Calculated properties

1. InGaZnO₄ (amorphous, quench rate = 3 K/ps), O atom (neighbours Zn at 1.94 Å (which has 4 O), Zn at 2.05 Å (4 O), In at 2.19 Å (6 O), Zn at 2.22 Å (5 O); 2.35 Å from the defect) at interstitial H (charge 0; as H on metal; nearest metals Zn at 1.8 Å, Zn at 2.1 Å, In at 2.6 Å, Zn at 2.8 Å and In at 3.1 Å): LAK on r2SCAN geometries (remark: a learned potential made the glass; the structure isn't a minimum in HSE06; this form is never the stable one in HSE06) Ns↑ − Ns↓ in the atom's PAW sphere 0.003 electrons, atomic p spin population (PAW sphere) 0.102 electrons
2. amorphous In-Ga-Zn-O (In:Ga:Zn = 1:2:1), Zn atom (neighbours O at 1.95, 1.95, 1.96 and 1.97 Å; H at 1.94 Å; nearest metal Ga at 3.07 Å; 1.94 Å from the defect) at interstitial H (charge 0; as H on metal; nearest metals Zn at 1.9 Å, Ga at 2.7 Å, Ga at 3.0 Å, Ga at 3.2 Å and Zn at 3.4 Å): LAK on r2SCAN geometries (remark: a learned potential made the glass; the structure isn't a minimum in HSE06; this form is never the stable one in HSE06) Ns↑ − Ns↓ in the atom's PAW sphere -0.010 electrons, atomic p spin population (PAW sphere) -0.006 electrons, d spin density integrated over the atom's PAW sphere 0.047 electrons
3. amorphous ternary oxide containing indium and gallium in a mole ratio of 2 to 1, O atom (neighbours Ga at 1.89 Å (which has 5 O), In at 2.11 Å (4 O), In at 2.23 Å (6 O); 2.55 Å from the defect) at an O vacancy (charge +1; the missing O was bonded to 4 In; nearest metals In at 2.1 Å, In at 2.1 Å, In at 2.4 Å, In at 2.4 Å and Ga at 3.8 Å): LAK on r2SCAN geometries (remark: a learned potential made the glass; it may ionize in a larger cell) Ns↑ − Ns↓ in the atom's PAW sphere 0.007 electrons, atomic p spin population (PAW sphere) 0.058 electrons
4. amorphous In-Ga-Zn-O (In:Ga:Zn = 1:4:1), H atom (neighbours Zn at 2.04 Å (which has 5 O), Ga at 2.14 Å (5 O); nearest O at 2.18 and 2.36 Å) with the most spin in its sphere at interstitial H (charge 0; as H on metal; nearest metals Zn at 2.0 Å, Ga at 2.1 Å, Ga at 2.6 Å, Ga at 2.9 Å and Ga at 3.2 Å): LAK on r2SCAN geometries (remark: a learned potential made the glass; this form is never the stable one in HSE06) Ns↑ − Ns↓ in the atom's PAW sphere 0.299 electrons
5. amorphous ternary oxide containing indium and gallium in a mole ratio of 1 to 5, Ga atom (neighbours O at 1.84, 1.89, 1.91 and 1.93 Å; nearest metal Ga at 3.13 Å; 4.45 Å from the defect) at an O vacancy (charge +1; the missing O was bonded to 2 In and 2 Ga; nearest metals Ga at 2.1 Å, In at 2.2 Å, In at 2.2 Å, Ga at 2.6 Å and Ga at 3.1 Å): HSE06 on r2SCAN geometries (remark: a learned potential made the glass; this form is never the stable one in HSE06) Ns↑ − Ns↓ in the atom's PAW sphere 0.006 electrons, atomic p spin population (PAW sphere) 0.005 electrons, d spin density integrated over the atom's PAW sphere 0.001 electrons
6. amorphous In-Ga-Zn oxide (In:Ga:Zn = 2:1:1), In atom (neighbours O at 2.18, 2.21, 2.27, 2.32, 2.34 and 2.45 Å; nearest metal Zn at 3.03 Å; 4.38 Å from the defect) at an O vacancy (charge +1; the missing O was bonded to 1 In and 2 Ga; nearest metals Ga at 1.8 Å, In at 2.0 Å, Ga at 2.2 Å, Zn at 3.4 Å and In at 3.6 Å): HSE06 on r2SCAN geometries (remark: a learned potential made the glass; this form is never the stable one in HSE06) Ns↑ − Ns↓ in the atom's PAW sphere 0.004 electrons, atomic p spin population (PAW sphere) 0.001 electrons, d spin density integrated over the atom's PAW sphere 0.000 electrons
7. amorphous In-Ga-Zn-O (In:Ga:Zn = 1:3:2), Ga atom (neighbours O at 1.82, 1.83 and 1.90 Å; H at 1.63 Å; nearest metal In at 3.04 Å; 1.63 Å from the defect) at an O vacancy holding one H (charge 0; as H on metal; the missing O was bonded to 2 In and 1 Ga; nearest metals In at 1.7 Å, In at 2.0 Å, Ga at 2.2 Å, Zn at 3.4 Å and Zn at 3.5 Å): DFT (r2SCAN) (remark: a learned potential made the glass; this form is never the stable one in HSE06) Ns↑ − Ns↓ in the atom's PAW sphere 0.008 electrons, atomic p spin population (PAW sphere) 0.019 electrons, d spin density integrated over the atom's PAW sphere 0.006 electrons
8. amorphous In-Ga-Zn-O (In:Ga:Zn = 1:1:2), In atom (neighbours O at 2.14, 2.14, 2.15, 2.16, 2.33 and 2.35 Å; nearest metal In at 3.17 Å; 2.94 Å from the defect) at interstitial H (charge 0; as H on metal; nearest metals Zn at 1.8 Å, Ga at 2.7 Å, Zn at 2.9 Å, In at 2.9 Å and In at 3.2 Å): LAK on r2SCAN geometries (remark: a learned potential made the glass; the structure isn't a minimum in HSE06; this form is never the stable one in HSE06) Ns↑ − Ns↓ in the atom's PAW sphere -0.002 electrons, atomic p spin population (PAW sphere) -0.002 electrons, d spin density integrated over the atom's PAW sphere -0.001 electrons
9. amorphous ternary oxide containing indium and zinc in a mole ratio of 1 to 2, In atom (neighbours O at 2.03, 2.13, 2.17, 2.22 and 2.35 Å; nearest metal Zn at 2.85 Å; 4.92 Å from the defect) at an O vacancy (charge +1; the missing O was bonded to 2 In and 2 Zn; nearest metals In at 2.0 Å, Zn at 2.1 Å, In at 2.2 Å, Zn at 2.9 Å and Zn at 3.5 Å): HSE06 on r2SCAN geometries (remark: a learned potential made the glass; it may ionize in a larger cell; this form is never the stable one in HSE06) Ns↑ − Ns↓ in the atom's PAW sphere 0.003 electrons, atomic p spin population (PAW sphere) 0.001 electrons, d spin density integrated over the atom's PAW sphere 0.001 electrons
10. glassy Ga₂O₃, O atom (neighbours Ga at 1.83 Å (which has 4 O), Ga at 1.85 Å (4 O), Ga at 1.99 Å (4 O); 2.99 Å from the defect) at an O vacancy holding one H (charge 0; as H on metal; the missing O was bonded to 3 Ga; nearest metals Ga at 1.9 Å, Ga at 2.0 Å, Ga at 2.4 Å, Ga at 3.4 Å and Ga at 3.6 Å): LAK on r2SCAN geometries (remark: a learned potential made the glass; it may ionize in a larger cell; this form is never the stable one in HSE06) Ns↑ − Ns↓ in the atom's PAW sphere 0.019 electrons, atomic p spin population (PAW sphere) 0.034 electrons
11. amorphous ternary oxide containing gallium and zinc in a mole ratio of 2 to 1, Ga atom (neighbours O at 1.80, 1.82, 1.88 and 2.00 Å; nearest metal Ga at 2.68 Å; 2.4 Å from the defect) at an O vacancy (charge +1; the missing O was bonded to 3 Ga; nearest metals Ga at 1.7 Å, Ga at 2.4 Å, Zn at 3.3 Å, Zn at 3.4 Å and Ga at 3.5 Å): DFT (r2SCAN) (remark: a learned potential made the glass; this form is never the stable one in HSE06) Ns↑ − Ns↓ in the atom's PAW sphere 0.003 electrons, atomic p spin population (PAW sphere) 0.010 electrons, d spin density integrated over the atom's PAW sphere 0.009 electrons
12. amorphous Ga-Zn oxide (Ga:Zn = 1:2), O atom (neighbours Ga at 1.85 Å (which has 3 O), Ga at 1.85 Å (4 O), Zn at 2.02 Å (4 O); 5.17 Å from the defect) at an O vacancy holding one H (charge 0; as H on metal; the missing O was bonded to 2 Ga and 2 Zn; nearest metals Ga at 1.8 Å, Zn at 2.6 Å, Zn at 2.8 Å, Zn at 3.3 Å and Ga at 3.4 Å): DFT (r2SCAN) (remark: a learned potential made the glass; this form is never the stable one in HSE06) Ns↑ − Ns↓ in the atom's PAW sphere 0.004 electrons, atomic p spin population (PAW sphere) 0.058 electrons